DFT results

AmLiRb2Cl6 in Fm-3m, no. 225 | r2SCAN+rVV10 shifted to the HSE06 gap | direct optical absorption onset E_onset at 10 μm⁻¹ 6.82 eV | direct absorption coefficient at 589 nm 0.00 per μm | ideal solar cell efficiency for a 0.5 μm thick absorber with direct absorption only 1.7 %
In3RhLa4 in P4/mmm, no. 123 | r2SCAN | electric field gradient (EFG) V_zz at rhodium nuclei 1.55 ×10²¹ V/m² | (V_xx − V_yy)/V_zz at the Rh site 0.00
CoLaP in I41md, no. 109 | r2SCAN | R(450 nm) 39 % | R(550 nm) 42 % | R(633 nm) 47 % | R(650 nm) 48 %
CrMo14V in P4/mmm, no. 123 | r2SCAN | per-atom electron population of the occupied V(3d) states 3.8 | E_F-referenced center of mass of the occupied V 3d partial DOS -1.97 eV | per-atom electron population of the occupied Mo(4d) states 5.2 | E_F-referenced center of mass of the occupied Mo 4d partial DOS -2.89 eV | per-atom electron population of the occupied Cr(3d) states 5.1 | E_F-referenced center of mass of the occupied Cr 3d partial DOS -2.08 eV